DFT results

crystal	theory	remark	Co Hirshfeld charge (product) [e]	Si Hirshfeld charge (product) [e]
the gas-phase insertion CoCl2 + SiF2 → Co(SiClF2)Cl	ωB97X-D3(BJ)	a ground state's spin is unsure	0.48	0.33